Crystal & Symmetry & System & Theory & Remark & Result \\
\hline
single Ru atom adsorbed at a close-packed step of Nb(110) & - & - & DFT-PBEsol & the same calculation in r2SCAN+rVV10 missed its lab check on barriers; the adatom is metastable, as it's lower once it enters or rearranges the surface & hopping barrier on the upper terrace 0.448 eV; hopping barrier along the step's foot 0.451 eV; barrier for descending the step by a hop, from its upper edge 1.534 eV; Ehrlich-Schwoebel barrier by a hop (descent saddle less terrace saddle) 1.052 eV; barrier for descending the step by exchange, from its upper edge 0.392 eV; Ehrlich-Schwoebel barrier by exchange (descent saddle less terrace saddle) -0.089 eV \\
amorphous oxide with a metal composition of In:Ga:Zn = 1:3:2 & - & O atom (bonded to 1 In, 1 Ga and 2 Zn; 2.55 Å from the defect) at an O vacancy (charge 0; the missing O was bonded to 2 Ga and 1 Zn; nearest metals Ga at 1.5 Å, Ga at 1.5 Å, Zn at 2.0 Å, Ga at 2.9 Å and Zn at 3.5 Å) & DFT-r2SCAN & such values missed their lab check; a learned potential made the glass & quadrupole coupling C_Q of ¹⁷O -1.75 MHz; field-gradient asymmetry η 0.32 \\
reaction S(O)$_2$(OH)(OOH) + Ge(OH)(SiH$_3$)$_3$ → H$_2$SO$_4$ + Ge(OH)(SiH$_3$)$_2$(OSiH$_3$) in aqueous solution & - & undissociated molecules at 1 mol/L in pure water, no explicit solvent & r²SCAN-D4/SMD//B3LYP-D4 & checked against only a few measurements & Gibbs energy of reaction at 25 °C -445.2 kJ/mol \\
MoS2 & - & recoiling Mo atom, 2H polytype, bonded to 6 S, 150-atom cell at 0 K, at r2SCAN+rVV10's lattice, kicked along [1 -0.71 -0.29 -0.73], 24° from pointing at a bonded neighbour, on a line that passes 1.0 Å from the S atom 2.2 Å ahead & r²SCAN molecular dynamics & not checked against measurements & threshold displacement energy (for any lasting damage) 19.7 eV; threshold displacement energy (for a Frenkel pair, not necessarily of the struck atom) 19.7 eV \\
monoclinic HfO$_2$ & - & N interstitial paired with a Nb-for-Hf substitution (N$_\text{i}$–Nb$_\text{Hf}$), in its lowest form at each charge & DFT-r2SCAN & the pair may not be bound; not checked against measurements & transition level above valence band (+3/+2) 0.80 eV; pressure coefficient of the transition level's height above the valence band (+3/+2) -6 meV/GPa; pressure coefficient of the transition level's depth below the conduction band (+3/+2) 11 meV/GPa \\
wurtzite AlN with Mg on 16.7% of the cation sites and Ti on 16.7% of the cation sites & - & (0001) film at -1% biaxial strain, one quasi-random Al32Mg8Ti8N48 cell, lowest unconstrained path found for polarization reversal in 48 formula units & r²SCAN+rVV10 & not checked against measurements & switching barrier 74.2 meV per formula unit \\
the first intermediate in the aqueous oxidation of the Si-H bond of Si(OH)-H on an edge of a ten-atom cage cut from silicon and capped with H, as on a (100) face (a cluster model of silicon) by H2O2 with HCl & - & 3 further explicit waters, etchant at 1 mol/L, its parts already together, multistep oxidation; at this point: adduct & ωB97M-V/SMD//B3LYP-D4 & - & Si-H Wiberg bond order (bond to the leaving group) 0.93; intrinsic atomic orbital charge on the central Si 0.62 e; intrinsic atomic orbital charge on the leaving H -0.11 e \\
NiSi$_2$ & Fm$\bar{3}$m & randomly placed Cu atoms on Si sites, 12.1 per 100 lattice sites, or 18% of the Si sites, atoms at rest, averaged over directions & PBEsol + Kubo-Greenwood & over 15% unsure, as the sampled cells differ & residual resistivity 44.2 μΩ cm; residual resistivity per defect concentration 3.7 μΩ cm per % of sites \\